Calculated properties

r2SCAN on HSE06 geometries run on HfSiO4 (I41/amd), point defect Cu_Hf, charge -1, spin 1, about C2v symmetry, nucleus: Cu with 6 O at 1.99 to 2.18 Å, part of the defect and with the most spin (remark: transition-metal guests' couplings missed their lab check; the orbital term is left out, and may be large) finished: anisotropic part (A∥ − A_iso)/2 of the ⁶³Cu hyperfine interaction = 15.7 MHz